With r2SCAN, we obtain for LiCo14Ni6 [P-3m1] an average surface energy γ_avg of the Wulff particle of 1.73 J m⁻², a fractional area of the dominant set of symmetry-equivalent faces on the Wulff polyhedron of 50 %, a flatness of the Wulff construction of 1.97, a particle elongation (Gibbs–Wulff construction) of 1 and an E_form (5 nm NP) of 0.184 eV atom⁻¹.
Calculations on Bi₂O₂(SO₄) [C2/c, monoclinic] with r2SCAN yield a mean atomic volume of 13.1 Å³ per atom.
With LDA, we obtain for TaIr₂ [Pnma, orthorhombic] a G of 165 GPa and a Young modulus of 427 GPa.
Calculations on MgAs₂O₆(112̄2) [P3̄1m, trigonal] with r2SCAN yield a surface energy σ of 1.14 J m⁻².
With SCAN, we obtain for OsSi₂P₄ [Pc, monoclinic] a calculated minimum direct band gap of 1.47 eV.
With HSE06, we obtain for ZnTcO3F3 [P21] a calculated band gap of 3.83 eV.
With r2SCAN, we obtain for MgAl₂SiN₄ [I4̄2m, tetragonal] a mean atomic volume of 10.5 Å³ per atom.
With r2SCAN, we obtain for the (01-15) surface of CuNO3 [R-3c] (remark: perhaps lowered by a distortion) a surface energy σ of 0.42 J m⁻².